Calculated properties

Calculations on Hf2SrBa2O7 (I4/mmm) with r2SCAN shifted to the HSE06 gap yield a direct absorption onset at α = 1 μm⁻¹ of 5.37 eV, a calculated onset–gap separation (E_onset − E_gap) of 0.21 eV, a direct absorption onset at α = 10 μm⁻¹ of 6.10 eV, a direct absorption coefficient at 589 nm of 0.00 per μm and an ideal PCE at 0.5 μm absorber thickness (direct transitions only) of 0.0 %.
Calculations on Mn2FeTaO6 (R3) with r2SCAN+U shifted to the HSE06 gap yield a direct absorption onset at α = 1 μm⁻¹ of 2.84 eV, a calculated onset–gap separation (E_onset − E_gap) of 0.01 eV, a direct absorption onset at α = 10 μm⁻¹ of 2.89 eV, a direct absorption coefficient at 589 nm of 0.00 per μm and an ideal PCE at 0.5 μm absorber thickness (direct transitions only) of 6.4 %.
With r2SCAN shifted to the HSE06 gap, we obtain for chinleite-(Nd) (NaNd(SO4)2·H2O) (remark: 4f levels left out) a direct absorption onset at α = 1 μm⁻¹ of 8.18 eV, a calculated onset–gap separation (E_onset − E_gap) of 0.39 eV, a direct absorption onset at α = 10 μm⁻¹ of 8.30 eV, a direct absorption coefficient at 589 nm of 0.00 per μm and an ideal PCE at 0.5 μm absorber thickness (direct transitions only) of 0.0 %.
With r2SCAN+U+rVV10 shifted to the HSE06 gap, we obtain for K3V2Cl7 (I4/mmm) a direct absorption onset at α = 1 μm⁻¹ of 4.33 eV, a calculated onset–gap separation (E_onset − E_gap) of 0.32 eV, a direct absorption onset at α = 10 μm⁻¹ of 5.59 eV, a direct absorption coefficient at 589 nm of 0.00 per μm and an ideal PCE at 0.5 μm absorber thickness (direct transitions only) of 0.0 %.
Calculations on K2CoCl4 (P21/m) with r2SCAN+U+rVV10 shifted to the HSE06 gap yield a direct absorption onset at α = 1 μm⁻¹ of 4.75 eV, a calculated onset–gap separation (E_onset − E_gap) of 0.04 eV, a direct absorption onset at α = 10 μm⁻¹ of 4.87 eV, a direct absorption coefficient at 589 nm of 0.00 per μm and an ideal PCE at 0.5 μm absorber thickness (direct transitions only) of 0.0 %.
Calculations on CaMnO2 (P21/m) with r2SCAN+U shifted to the HSE06 gap yield a direct absorption onset at α = 1 μm⁻¹ of 4.40 eV, a calculated onset–gap separation (E_onset − E_gap) of 0.69 eV, a direct absorption onset at α = 10 μm⁻¹ of 5.41 eV, a direct absorption coefficient at 589 nm of 0.00 per μm and an ideal PCE at 0.5 μm absorber thickness (direct transitions only) of 0.0 %.
With r2SCAN shifted to the HSE06 gap, we obtain for MgRb4H6 (P4/mnc) a direct absorption onset at α = 1 μm⁻¹ of 3.70 eV, a calculated onset–gap separation (E_onset − E_gap) of 0.59 eV, a direct absorption onset at α = 10 μm⁻¹ of 4.61 eV, a direct absorption coefficient at 589 nm of 0.00 per μm and an ideal PCE at 0.5 μm absorber thickness (direct transitions only) of 0.7 %.
With r2SCAN+rVV10 shifted to the HSE06 gap, we obtain for C3H4BrN3O3Pb (Pna21) a direct absorption onset at α = 1 μm⁻¹ of 4.33 eV, a calculated onset–gap separation (E_onset − E_gap) of 0.02 eV, a direct absorption onset at α = 10 μm⁻¹ of 5.61 eV, a direct absorption coefficient at 589 nm of 0.00 per μm and an ideal PCE at 0.5 μm absorber thickness (direct transitions only) of 0.0 %.
Calculations on C10H12N2O6SZn (C2/c) with r2SCAN+rVV10 shifted to the HSE06 gap yield a direct absorption onset at α = 1 μm⁻¹ of 3.95 eV, a calculated onset–gap separation (E_onset − E_gap) of 0.01 eV, a direct absorption onset at α = 10 μm⁻¹ of 3.95 eV, a direct absorption coefficient at 589 nm of 0.00 per μm and an ideal PCE at 0.5 μm absorber thickness (direct transitions only) of 0.0 %.
With r2SCAN shifted to the HSE06 gap, we obtain for triclinic rubidium dichromate (P-1) a direct absorption onset at α = 1 μm⁻¹ of 4.28 eV, a calculated onset–gap separation (E_onset − E_gap) of 0.01 eV, a direct absorption onset at α = 10 μm⁻¹ of 4.40 eV, a direct absorption coefficient at 589 nm of 0.00 per μm and an ideal PCE at 0.5 μm absorber thickness (direct transitions only) of 0.0 %.
With r2SCAN shifted to the HSE06 gap, we obtain for In3Tl2CsF12 (R-3m) a direct absorption onset at α = 1 μm⁻¹ of 5.46 eV, a calculated onset–gap separation (E_onset − E_gap) of 0.17 eV, a direct absorption onset at α = 10 μm⁻¹ of 5.73 eV, a direct absorption coefficient at 589 nm of 0.00 per μm and an ideal PCE at 0.5 μm absorber thickness (direct transitions only) of 0.0 %.
With r2SCAN+rVV10 shifted to the HSE06 gap, we obtain for C18H18Br2N2 (P21/c) a direct absorption onset at α = 1 μm⁻¹ of 4.23 eV, a calculated onset–gap separation (E_onset − E_gap) of 0.08 eV, a direct absorption onset at α = 10 μm⁻¹ of 4.29 eV, a direct absorption coefficient at 589 nm of 0.00 per μm and an ideal PCE at 0.5 μm absorber thickness (direct transitions only) of 0.0 %.
With r2SCAN shifted to the HSE06 gap, we obtain for calcite-type gallium borate a direct absorption onset at α = 1 μm⁻¹ of 6.28 eV, a calculated onset–gap separation (E_onset − E_gap) of 0.02 eV, a direct absorption onset at α = 10 μm⁻¹ of 8.04 eV, a direct absorption coefficient at 589 nm of 0.00 per μm and an ideal PCE at 0.5 μm absorber thickness (direct transitions only) of 0.0 %.
With r2SCAN shifted to the HSE06 gap, we obtain for gallium phosphite (Ga2(HPO3)3) (P63/m) a direct absorption onset at α = 1 μm⁻¹ of 7.84 eV, a calculated onset–gap separation (E_onset − E_gap) of 0.31 eV, a direct absorption onset at α = 10 μm⁻¹ of 8.11 eV, a direct absorption coefficient at 589 nm of 0.00 per μm and an ideal PCE at 0.5 μm absorber thickness (direct transitions only) of 0.0 %.
With r2SCAN+rVV10 shifted to the HSE06 gap, we obtain for C5H5AgO4 (C2/c) a direct absorption onset at α = 1 μm⁻¹ of 4.92 eV, a calculated onset–gap separation (E_onset − E_gap) of 0.53 eV, a direct absorption onset at α = 10 μm⁻¹ of 5.00 eV, a direct absorption coefficient at 589 nm of 0.00 per μm and an ideal PCE at 0.5 μm absorber thickness (direct transitions only) of 0.0 %.
With r2SCAN shifted to the HSE06 gap, we obtain for HfK2Cl2F4 (C2/m) a direct absorption onset at α = 1 μm⁻¹ of 7.41 eV, a calculated onset–gap separation (E_onset − E_gap) of 0.05 eV, a direct absorption onset at α = 10 μm⁻¹ of 7.46 eV, a direct absorption coefficient at 589 nm of 0.00 per μm and an ideal PCE at 0.5 μm absorber thickness (direct transitions only) of 0.0 %.